Computed values

crystal & system & functional & remark & ΔE$_{ads}$ for the molecularly adsorbed state (negative = stable) [eV] \\
\hline
amorphous SiO$_2$ after drying, with exposed, strained Si and a free OH coverage of 1.4 per nm² & tetrakis(dimethylamido)hafnium adsorbed on a full inhibitor layer of butanethiol (bound by BuSH → C4H9S* + H*; 0.7 per nm²), A = 1.45 nm² per cell & optB88-vdW//r²SCAN+rVV10 & not checked against measurements; one patch of a glass that a learned potential made; the slab has a lower form & -2.19 \\
Ru(0001) (clean surface) & (cyclopentadienyl)tris(dimethylamido)hafnium adsorbed on a full inhibitor layer of butanal (bound by butanal → C4H7O* + ½ H2; 3.8 per nm²), A = 1.57 nm² per cell & rev-vdW-DF2//r²SCAN+rVV10 & not checked against measurements & -0.59 \\
bare W(110) & MoCl5 adsorbed on a full inhibitor layer of hexafluoroacetylacetone (enol) (bound by Hhfac → C5HO2F6* + ½ H2; 2.0 per nm²), less one molecule per cell,, 1.48 nm² cell & optB88-vdW//r²SCAN+rVV10 & not checked against measurements & -5.07 \\
amorphous Si$_3$N$_4$ film surface with NH$_2$ and NH site densities of 4.3 and 4.3 nm⁻², respectively & HfCl4 adsorbed on a full inhibitor layer of butyltrihydroxysilane (bound by Si(nBu)(OH)3 + NH2* → SiC4H11O3* + NH3; 3.4 per nm²), A = 1.16 nm² per cell & r²SCAN+rVV10 & not checked against measurements; includes a rearrangement of the surface; it binds more strongly between the inhibitors; one patch of a glass that a learned potential made; the slab has a lower form & -1.06 \\